DFT results

Compound; Space group; Case; Theory; Remark; Result
Co6Ti5Sc; Immm; -; r2SCAN+rVV10; -; "mean density of states in a window of roughly ±0.4 eV centred on EF 0.534 states/eV per atom; electron spin polarization in an energy window around EF 61.12 %; largest single-site spin moment (m_max) 1.365 Bohr magnetons"
Pt2Ca5; P-1; -; HSEsol; -; mean density of states in a window of roughly ±0.4 eV centred on EF 0.441 states/eV per atom
LuYLa2O6; R3; neutral Lu_La (site 2 of 2), 30-atom cell; B3PW91; -; "calculated largest eigenvalue gap in the neighborhood of the Fermi level 5.839 eV; calculated electronic gap between occupied and empty levels 5.839 eV"
Cu6MgO8; Fm-3m; neutral Vac_Cu, 30-atom cell, from the pure elements; HSE06 hybrid DFT; doubtful: it includes the strain energy of another functional's geometry; E_form 2.3 eV
BaPdSe2; Cmcm; -; PET-OMat-S+D3(BJ) (machine-learned potential); -; volume 28 Å3/atom
Ga6ZnMg5; Immm; (001) slab, 6.3 Å film; N12; -; vacuum work function 3.6 eV
Al2Ga3N2As3; R3m; -; HSE06 hybrid DFT; doubtful: it includes the strain energy of another functional's geometry; ΔHf -0.3 eV/atom
Bi5Ba2As; Cm; -; DFT (PBEsol); -; ΔHf -0.5 eV/atom
W2SSe3; Pmm2; Sb substituting for Se (site 1 of 3), 1 in 12; DFT-LDA; doubtful: it includes the strain energy of another functional's geometry; ΔE_sub 2.2 eV
AuY5Se4; I4/m; -; vdW-DF2; -; mean density of states in a window of roughly ±0.4 eV centred on EF 0.548 states/eV per atom
PdTa5; P4/mmm; -; HISS+SOC; -; calculated VBM–CBM gap 0.0 eV
Ag5Pt7; P2/m; Zn_Ag (next to 5 Ag and 7 Pt), 1 in 10; DFT (PBEsol); -; mean density of states in a window of roughly ±0.4 eV centred on EF 0.827 states/eV per atom